{"formula": "ZrSi", "sg": "Cmcm", "case": "0.2 at.% excess Si", "xc": "PBEsol + transition-state theory with r2SCAN vibrations", "remark": "the same calculation in r2SCAN missed its lab check on diffusion in compounds; a lower path may exist", "activation energy for net-transport (non-tracer) diffusion of Si along the c axis at 300 °C [eV]": 3.49, "base-10 logarithm of the net-transport diffusion coefficient of silicon along [001], as distinct from its tracer value, in cm²/s at 100 °C": -53.2, "base-10 logarithm of the net-transport diffusion coefficient of silicon along [001], as distinct from its tracer value, in cm²/s at 300 °C": -36.8, "base-10 logarithm of the net-transport diffusion coefficient of silicon along [001], as distinct from its tracer value, in cm²/s at 400 °C": -32.2}
{"formula": "Zr₂Si", "sg": "I4/mcm, #140", "case": "0.2 at% Si above stoichiometry", "xc": "PBEsol + transition-state theory with r2SCAN vibrations", "remark": "the same calculation in r2SCAN missed its lab check on diffusion in compounds; a lower path may exist", "activation energy for net-transport (non-tracer) diffusion of Si along the c axis at 300 °C [eV]": 2.71, "base-10 logarithm of the net-transport diffusion coefficient of silicon along [001], as distinct from its tracer value, in cm²/s at 100 °C": -39.1, "base-10 logarithm of the net-transport diffusion coefficient of silicon along [001], as distinct from its tracer value, in cm²/s at 300 °C": -26.4, "base-10 logarithm of the net-transport diffusion coefficient of silicon along [001], as distinct from its tracer value, in cm²/s at 400 °C": -22.8}
{"formula": "RuSi", "sg": "Pm-3m, #221", "case": "0.2 at% Ru above stoichiometry", "xc": "r2SCAN + transition-state theory with r2SCAN vibrations", "remark": "this method missed its lab check on diffusion in compounds; a lower path may exist", "-d ln D/d(1/kBT) at 300 °C, D being the net-transport (not tracer) diffusivity of Si [eV]": 1.95, "log10 of the mass-transport (non-tracer) diffusion coefficient of Si in cm²/s at 100 °C": -29.7, "log10 of the mass-transport (non-tracer) diffusion coefficient of Si in cm²/s at 300 °C": -20.5, "log10 of the mass-transport (non-tracer) diffusion coefficient of Si in cm²/s at 400 °C": -17.9, "Arrhenius prefactor of the net-transport (non-tracer) diffusivity of Si [cm²/s]": 0.0004, "Va of D_Si (net-transport diffusivity, not tracer) [atomic volumes]": 0.56}
{"formula": "NbSi2", "sg": "P6222", "case": "0.2 at.% excess Nb", "xc": "PBEsol + transition-state theory with r2SCAN vibrations", "remark": "the same calculation in r2SCAN missed its lab check on diffusion in compounds; a lower path may exist", "Arrhenius activation energy of the basal-plane mass-transport diffusion coefficient of Si (not the tracer coefficient) at 300 °C [eV]": 1.92, "log10[D_Si (cm² s⁻¹)] for net mass transport, not tracer diffusion, at 100 °C, ⊥ c": -29.0, "log10[D_Si (cm² s⁻¹)] for net mass transport, not tracer diffusion, at 300 °C, ⊥ c": -19.9, "log10[D_Si (cm² s⁻¹)] for net mass transport, not tracer diffusion, at 400 °C, ⊥ c": -17.4}
{"formula": "IrSi", "sg": "Pnma", "case": "stoichiometric crystal", "xc": "PBEsol + transition-state theory with r2SCAN vibrations", "remark": "the same calculation in r2SCAN missed its lab check on diffusion in compounds; the perfect crystal would probably distort at 0 K; a lower path may exist; the crystal distorts easily, so it may depend on the cell; may not be converged with the cell's size", "activation energy for net-transport (non-tracer) diffusion of Si along the c axis at 300 °C [eV]": 3.44, "base-10 logarithm of the net-transport diffusion coefficient of silicon along [001], as distinct from its tracer value, in cm²/s at 100 °C": -49.9, "base-10 logarithm of the net-transport diffusion coefficient of silicon along [001], as distinct from its tracer value, in cm²/s at 300 °C": -33.7, "base-10 logarithm of the net-transport diffusion coefficient of silicon along [001], as distinct from its tracer value, in cm²/s at 400 °C": -29.2}
{"formula": "TaSi₂", "sg": "P6₂22, #180", "case": "0.2 at% Ta above stoichiometry", "xc": "RPBE + transition-state theory with r2SCAN vibrations", "remark": "the same calculation in r2SCAN missed its lab check on diffusion in compounds; a lower path may exist", "activation energy for net-transport (non-tracer) diffusion of Si along the c axis at 300 °C [eV]": 1.67, "base-10 logarithm of the net-transport diffusion coefficient of silicon along [001], as distinct from its tracer value, in cm²/s at 100 °C": -25.1, "base-10 logarithm of the net-transport diffusion coefficient of silicon along [001], as distinct from its tracer value, in cm²/s at 300 °C": -17.3, "base-10 logarithm of the net-transport diffusion coefficient of silicon along [001], as distinct from its tracer value, in cm²/s at 400 °C": -15.1}
{"formula": "LaSi₂", "sg": "I4₁/amd, #141", "case": "0.2 at% Si above stoichiometry", "xc": "RPBE + transition-state theory with r2SCAN vibrations", "remark": "the same calculation in r2SCAN missed its lab check on diffusion in compounds; leaves out a mechanism that could be faster; a lower path may exist", "activation energy for net-transport (non-tracer) diffusion of Si along the c axis at 300 °C [eV]": 1.57, "base-10 logarithm of the net-transport diffusion coefficient of silicon along [001], as distinct from its tracer value, in cm²/s at 100 °C": -21.7, "base-10 logarithm of the net-transport diffusion coefficient of silicon along [001], as distinct from its tracer value, in cm²/s at 300 °C": -14.3, "base-10 logarithm of the net-transport diffusion coefficient of silicon along [001], as distinct from its tracer value, in cm²/s at 400 °C": -12.3}
{"formula": "NiSi", "sg": "Pnma, #62", "case": "0.2 at% Si above stoichiometry", "xc": "r2SCAN + transition-state theory with r2SCAN vibrations", "remark": "this method missed its lab check on diffusion in compounds; a lower path may exist", "activation energy for net-transport (non-tracer) diffusion of Si along the c axis at 300 °C [eV]": 2.25, "base-10 logarithm of the net-transport diffusion coefficient of silicon along [001], as distinct from its tracer value, in cm²/s at 100 °C": -34.9, "base-10 logarithm of the net-transport diffusion coefficient of silicon along [001], as distinct from its tracer value, in cm²/s at 300 °C": -24.3, "base-10 logarithm of the net-transport diffusion coefficient of silicon along [001], as distinct from its tracer value, in cm²/s at 400 °C": -21.3, "frequency factor D0 for net transport of silicon along c, as distinct from tracer diffusion [cm²/s]": 3e-05, "ΔV* for Si diffusion ∥ c (net transport, not tracer) [atomic volumes]": 0.40}
{"formula": "Ta2Si", "sg": "I4/mcm", "case": "stoichiometric crystal", "xc": "PBEsol + transition-state theory with r2SCAN vibrations", "remark": "the same calculation in r2SCAN missed its lab check on diffusion in compounds; a lower path may exist", "Arrhenius activation energy of the basal-plane mass-transport diffusion coefficient of Si (not the tracer coefficient) at 300 °C [eV]": 6.51, "log10[D_Si (cm² s⁻¹)] for net mass transport, not tracer diffusion, at 100 °C, ⊥ c": -87.1, "log10[D_Si (cm² s⁻¹)] for net mass transport, not tracer diffusion, at 300 °C, ⊥ c": -56.4, "log10[D_Si (cm² s⁻¹)] for net mass transport, not tracer diffusion, at 400 °C, ⊥ c": -47.9}
{"formula": "LuSi", "sg": "Cmcm, #63", "case": "0.2 at% Si above stoichiometry", "xc": "PBEsol + transition-state theory with r2SCAN vibrations", "remark": "the same calculation in r2SCAN missed its lab check on diffusion in compounds; a lower path may exist", "activation energy for net-transport (not tracer) diffusion of Si along the a axis at 300 °C [eV]": 2.46, "log10 D_Si (cm²/s) at 100 °C, ∥ a, net transport, not tracer": -39.4, "log10 D_Si (cm²/s) at 300 °C, ∥ a, net transport, not tracer": -27.8, "log10 D_Si (cm²/s) at 400 °C, ∥ a, net transport, not tracer": -24.6}
{"formula": "TiSi", "sg": "Pnma, #62", "case": "stoichiometric composition", "xc": "r2SCAN + transition-state theory with r2SCAN vibrations", "remark": "this method missed its lab check on diffusion in compounds; leaves out a mechanism that could be faster; a lower path may exist", "-d ln D/d(1/kBT) at 300 °C, D being the net-transport (not tracer) diffusivity of Si along b [eV]": 3.10, "log10 D_Si (cm²/s) at 100 °C, ∥ b, net transport, not tracer": -43.3, "log10 D_Si (cm²/s) at 300 °C, ∥ b, net transport, not tracer": -28.6, "log10 D_Si (cm²/s) at 400 °C, ∥ b, net transport, not tracer": -24.6, "pre-exponential factor of the net-transport (non-tracer) diffusion coefficient of Si along the b axis [cm²/s]": 0.05, "Va of D_Si parallel to the b-axis (net-transport diffusivity, not tracer) [atomic volumes]": 0.82}
{"formula": "VSi₂", "sg": "P6₂22, #180", "case": "0.2 at% V above stoichiometry", "xc": "PBEsol + transition-state theory with r2SCAN vibrations", "remark": "the same calculation in r2SCAN missed its lab check on diffusion in compounds; leaves out a mechanism that could be faster; a lower path may exist", "Arrhenius activation energy of the basal-plane mass-transport diffusion coefficient of Si (not the tracer coefficient) at 300 °C [eV]": 2.11, "log10[D_Si (cm² s⁻¹)] for net mass transport, not tracer diffusion, at 100 °C, ⊥ c": -30.9, "log10[D_Si (cm² s⁻¹)] for net mass transport, not tracer diffusion, at 300 °C, ⊥ c": -21.0, "log10[D_Si (cm² s⁻¹)] for net mass transport, not tracer diffusion, at 400 °C, ⊥ c": -18.2}
{"formula": "TiSi2", "sg": "Fddd", "case": "0.2 at.% excess Si, with a the shortest axis and c the longest", "xc": "PBEsol + transition-state theory with r2SCAN vibrations", "remark": "the same calculation in r2SCAN missed its lab check on diffusion in compounds; leaves out a mechanism that could be faster; a lower path may exist", "activation energy for net-transport (non-tracer) diffusion of Si along the c axis at 300 °C [eV]": 1.89, "base-10 logarithm of the net-transport diffusion coefficient of silicon along [001], as distinct from its tracer value, in cm²/s at 100 °C": -28.2, "base-10 logarithm of the net-transport diffusion coefficient of silicon along [001], as distinct from its tracer value, in cm²/s at 300 °C": -19.3, "base-10 logarithm of the net-transport diffusion coefficient of silicon along [001], as distinct from its tracer value, in cm²/s at 400 °C": -16.9}
{"formula": "HfSi", "sg": "Pnma, #62", "case": "stoichiometric composition", "xc": "RPBE + transition-state theory with r2SCAN vibrations", "remark": "the same calculation in r2SCAN missed its lab check on diffusion in compounds; a lower path may exist", "-d ln D/d(1/kBT) at 300 °C, D being the net-transport (not tracer) diffusivity of Si along b [eV]": 2.84, "log10 D_Si (cm²/s) at 100 °C, ∥ b, net transport, not tracer": -40.1, "log10 D_Si (cm²/s) at 300 °C, ∥ b, net transport, not tracer": -26.7, "log10 D_Si (cm²/s) at 400 °C, ∥ b, net transport, not tracer": -23.0}
{"formula": "HfSi₂", "sg": "Cmcm, #63", "case": "0.2 at% Si above stoichiometry", "xc": "r2SCAN + transition-state theory with r2SCAN vibrations", "remark": "this method missed its lab check on diffusion in compounds; a lower path may exist", "activation energy for net-transport (not tracer) diffusion of Si along the a axis at 300 °C [eV]": 2.50, "log10 D_Si (cm²/s) at 100 °C, ∥ a, net transport, not tracer": -34.4, "log10 D_Si (cm²/s) at 300 °C, ∥ a, net transport, not tracer": -22.7, "log10 D_Si (cm²/s) at 400 °C, ∥ a, net transport, not tracer": -19.4, "pre-exponential factor of the net-transport (not tracer) diffusion coefficient of Si along a [cm²/s]": 0.2, "a-axis diffusion activation volume of Si for net transport, not tracer diffusion [atomic volumes]": 1.13}
{"formula": "ScSi", "sg": "Cmcm, #63", "case": "0.2 at% Sc above stoichiometry", "xc": "RPBE + transition-state theory with r2SCAN vibrations", "remark": "the same calculation in r2SCAN missed its lab check on diffusion in compounds; a lower path may exist", "activation energy for net-transport (not tracer) diffusion of Si along the a axis at 300 °C [eV]": 3.02, "log10 D_Si (cm²/s) at 100 °C, ∥ a, net transport, not tracer": -43.0, "log10 D_Si (cm²/s) at 300 °C, ∥ a, net transport, not tracer": -28.7, "log10 D_Si (cm²/s) at 400 °C, ∥ a, net transport, not tracer": -24.8}
{"formula": "ZrSi₂", "sg": "Cmcm, #63", "case": "stoichiometric composition", "xc": "PBEsol + transition-state theory with r2SCAN vibrations", "remark": "the same calculation in r2SCAN missed its lab check on diffusion in compounds; a lower path may exist", "activation energy for net-transport (non-tracer) diffusion of Si along the c axis at 300 °C [eV]": 1.62, "base-10 logarithm of the net-transport diffusion coefficient of silicon along [001], as distinct from its tracer value, in cm²/s at 100 °C": -24.2, "base-10 logarithm of the net-transport diffusion coefficient of silicon along [001], as distinct from its tracer value, in cm²/s at 300 °C": -16.6, "base-10 logarithm of the net-transport diffusion coefficient of silicon along [001], as distinct from its tracer value, in cm²/s at 400 °C": -14.4}
{"formula": "Rh₂Si", "sg": "Pnma, #62", "case": "stoichiometric composition", "xc": "PBEsol + transition-state theory with r2SCAN vibrations", "remark": "the same calculation in r2SCAN missed its lab check on diffusion in compounds; a lower path may exist", "activation energy for net-transport (not tracer) diffusion of Si along the a axis at 300 °C [eV]": 4.48, "log10 D_Si (cm²/s) at 100 °C, ∥ a, net transport, not tracer": -60.0, "log10 D_Si (cm²/s) at 300 °C, ∥ a, net transport, not tracer": -39.0, "log10 D_Si (cm²/s) at 400 °C, ∥ a, net transport, not tracer": -33.1}
{"formula": "Hf2Si", "sg": "I4/mcm", "case": "0.2 at.% excess Si", "xc": "PBEsol + transition-state theory with r2SCAN vibrations", "remark": "the same calculation in r2SCAN missed its lab check on diffusion in compounds; a lower path may exist", "Arrhenius activation energy of the basal-plane mass-transport diffusion coefficient of Si (not the tracer coefficient) at 300 °C [eV]": 4.41, "log10[D_Si (cm² s⁻¹)] for net mass transport, not tracer diffusion, at 100 °C, ⊥ c": -61.2, "log10[D_Si (cm² s⁻¹)] for net mass transport, not tracer diffusion, at 300 °C, ⊥ c": -40.4, "log10[D_Si (cm² s⁻¹)] for net mass transport, not tracer diffusion, at 400 °C, ⊥ c": -34.7}
{"formula": "Pt₂Si", "sg": "I4/mmm, #139", "case": "stoichiometric composition", "xc": "r2SCAN + transition-state theory with r2SCAN vibrations", "remark": "this method missed its lab check on diffusion in compounds; a lower path may exist", "Arrhenius activation energy of the basal-plane mass-transport diffusion coefficient of Si (not the tracer coefficient) at 300 °C [eV]": 3.33, "log10[D_Si (cm² s⁻¹)] for net mass transport, not tracer diffusion, at 100 °C, ⊥ c": -47.1, "log10[D_Si (cm² s⁻¹)] for net mass transport, not tracer diffusion, at 300 °C, ⊥ c": -31.4, "log10[D_Si (cm² s⁻¹)] for net mass transport, not tracer diffusion, at 400 °C, ⊥ c": -27.0, "frequency factor D0 for net silicon transport perpendicular to the c axis (not tracer diffusion) [cm²/s]": 0.008, "ΔV* for Si diffusion ⊥ c (net transport, not tracer) [atomic volumes]": 0.97}
{"formula": "Ru₂Si", "sg": "Pnma, #62", "case": "0.2 at% Si above stoichiometry", "xc": "RPBE + transition-state theory with r2SCAN vibrations", "remark": "the same calculation in r2SCAN missed its lab check on diffusion in compounds; a lower path may exist", "activation energy for net-transport (non-tracer) diffusion of Si along the c axis at 300 °C [eV]": 2.16, "base-10 logarithm of the net-transport diffusion coefficient of silicon along [001], as distinct from its tracer value, in cm²/s at 100 °C": -34.1, "base-10 logarithm of the net-transport diffusion coefficient of silicon along [001], as distinct from its tracer value, in cm²/s at 300 °C": -23.8, "base-10 logarithm of the net-transport diffusion coefficient of silicon along [001], as distinct from its tracer value, in cm²/s at 400 °C": -21.0}
{"formula": "RhSi", "sg": "Pnma", "case": "stoichiometric crystal", "xc": "PBEsol + transition-state theory with r2SCAN vibrations", "remark": "the same calculation in r2SCAN missed its lab check on diffusion in compounds; a lower path may exist", "activation energy for net-transport (non-tracer) diffusion of Si along the c axis at 300 °C [eV]": 3.46, "base-10 logarithm of the net-transport diffusion coefficient of silicon along [001], as distinct from its tracer value, in cm²/s at 100 °C": -46.7, "base-10 logarithm of the net-transport diffusion coefficient of silicon along [001], as distinct from its tracer value, in cm²/s at 300 °C": -30.4, "base-10 logarithm of the net-transport diffusion coefficient of silicon along [001], as distinct from its tracer value, in cm²/s at 400 °C": -25.9}
{"formula": "CaSi", "sg": "Cmcm, #63", "case": "0.2 at% Si above stoichiometry", "xc": "PBEsol + transition-state theory with r2SCAN vibrations", "remark": "the same calculation in r2SCAN missed its lab check on diffusion in compounds; a lower path may exist", "activation energy for net-transport (not tracer) diffusion of Si along the a axis at 300 °C [eV]": 1.48, "log10 D_Si (cm²/s) at 100 °C, ∥ a, net transport, not tracer": -24.3, "log10 D_Si (cm²/s) at 300 °C, ∥ a, net transport, not tracer": -17.8, "log10 D_Si (cm²/s) at 400 °C, ∥ a, net transport, not tracer": -15.7}
{"formula": "OsSi", "sg": "Pm-3m, #221", "case": "0.2 at% Si above stoichiometry", "xc": "PBEsol + transition-state theory with r2SCAN vibrations", "remark": "the same calculation in r2SCAN missed its lab check on diffusion in compounds; a lower path may exist", "-d ln D/d(1/kBT) at 300 °C, D being the net-transport (not tracer) diffusivity of Si [eV]": 3.87, "log10 of the mass-transport (non-tracer) diffusion coefficient of Si in cm²/s at 100 °C": -53.6, "log10 of the mass-transport (non-tracer) diffusion coefficient of Si in cm²/s at 300 °C": -37.6, "log10 of the mass-transport (non-tracer) diffusion coefficient of Si in cm²/s at 400 °C": -32.1}
{"formula": "Ni3Si", "sg": "Pm-3m", "case": "0.2 at.% excess Si", "xc": "PBEsol + transition-state theory with r2SCAN vibrations", "remark": "the same calculation in r2SCAN missed its lab check on diffusion in compounds", "-d ln D/d(1/kBT) at 300 °C, D being the net-transport (not tracer) diffusivity of Si [eV]": 2.19, "log10 of the mass-transport (non-tracer) diffusion coefficient of Si in cm²/s at 100 °C": -33.4, "log10 of the mass-transport (non-tracer) diffusion coefficient of Si in cm²/s at 300 °C": -23.1, "log10 of the mass-transport (non-tracer) diffusion coefficient of Si in cm²/s at 400 °C": -20.2}
{"formula": "Ni₂Si", "sg": "Pnma, #62", "case": "stoichiometric composition", "xc": "r2SCAN + transition-state theory with r2SCAN vibrations", "remark": "this method missed its lab check on diffusion in compounds; a lower path may exist", "-d ln D/d(1/kBT) at 300 °C, D being the net-transport (not tracer) diffusivity of Si along b [eV]": 2.84, "log10 D_Si (cm²/s) at 100 °C, ∥ b, net transport, not tracer": -40.6, "log10 D_Si (cm²/s) at 300 °C, ∥ b, net transport, not tracer": -27.2, "log10 D_Si (cm²/s) at 400 °C, ∥ b, net transport, not tracer": -23.5, "pre-exponential factor of the net-transport (non-tracer) diffusion coefficient of Si along the b axis [cm²/s]": 0.006, "Va of D_Si parallel to the b-axis (net-transport diffusivity, not tracer) [atomic volumes]": 1.30}
{"formula": "PdSi", "sg": "Pnma, #62", "case": "0.2 at% Si above stoichiometry", "xc": "r2SCAN + transition-state theory with r2SCAN vibrations", "remark": "this method missed its lab check on diffusion in compounds; a lower path may exist", "-d ln D/d(1/kBT) at 300 °C, D being the net-transport (not tracer) diffusivity of Si along b [eV]": 1.17, "log10 D_Si (cm²/s) at 100 °C, ∥ b, net transport, not tracer": -23.4, "log10 D_Si (cm²/s) at 300 °C, ∥ b, net transport, not tracer": -17.8, "log10 D_Si (cm²/s) at 400 °C, ∥ b, net transport, not tracer": -16.3, "pre-exponential factor of the net-transport (non-tracer) diffusion coefficient of Si along the b axis [cm²/s]": 3e-08, "Va of D_Si parallel to the b-axis (net-transport diffusivity, not tracer) [atomic volumes]": 0.67}
{"formula": "CoSi", "sg": "P213", "case": "stoichiometric crystal", "xc": "r2SCAN + transition-state theory with r2SCAN vibrations", "remark": "this method missed its lab check on diffusion in compounds; a lower path may exist", "-d ln D/d(1/kBT) at 300 °C, D being the net-transport (not tracer) diffusivity of Si [eV]": 2.46, "Va of D_Si (net-transport diffusivity, not tracer) [atomic volumes]": 1.45}
{"formula": "NiSi₂", "sg": "Fm-3m, #225", "case": "stoichiometric composition", "xc": "PBEsol + transition-state theory with r2SCAN vibrations", "remark": "the same calculation in r2SCAN missed its lab check on diffusion in compounds; which defect holds an off-stoichiometry is unsure; leaves out a mechanism that could be faster", "-d ln D/d(1/kBT) at 300 °C, D being the net-transport (not tracer) diffusivity of Si [eV]": 2.02, "log10 of the mass-transport (non-tracer) diffusion coefficient of Si in cm²/s at 100 °C": -28.9, "log10 of the mass-transport (non-tracer) diffusion coefficient of Si in cm²/s at 300 °C": -19.4, "log10 of the mass-transport (non-tracer) diffusion coefficient of Si in cm²/s at 400 °C": -16.7}
{"formula": "YSi", "sg": "Cmcm, #63", "case": "0.2 at% Si above stoichiometry", "xc": "PBEsol + transition-state theory with r2SCAN vibrations", "remark": "the same calculation in r2SCAN missed its lab check on diffusion in compounds; a lower path may exist", "activation energy for net-transport (not tracer) diffusion of Si along the a axis at 300 °C [eV]": 2.38, "log10 D_Si (cm²/s) at 100 °C, ∥ a, net transport, not tracer": -37.8, "log10 D_Si (cm²/s) at 300 °C, ∥ a, net transport, not tracer": -26.8, "log10 D_Si (cm²/s) at 400 °C, ∥ a, net transport, not tracer": -23.6}
{"formula": "Ti₅Si₃", "sg": "P6₃/mcm, #193", "case": "stoichiometric composition", "xc": "r2SCAN + transition-state theory with r2SCAN vibrations", "remark": "this method missed its lab check on diffusion in compounds; uses lower magnetic states in which it wasn't relaxed; a lower path may exist", "activation energy for net-transport (non-tracer) diffusion of Si along the c axis at 300 °C [eV]": 4.13, "base-10 logarithm of the net-transport diffusion coefficient of silicon along [001], as distinct from its tracer value, in cm²/s at 100 °C": -55.2, "base-10 logarithm of the net-transport diffusion coefficient of silicon along [001], as distinct from its tracer value, in cm²/s at 300 °C": -35.7, "base-10 logarithm of the net-transport diffusion coefficient of silicon along [001], as distinct from its tracer value, in cm²/s at 400 °C": -30.3, "frequency factor D0 for net transport of silicon along c, as distinct from tracer diffusion [cm²/s]": 4, "ΔV* for Si diffusion ∥ c (net transport, not tracer) [atomic volumes]": 0.27}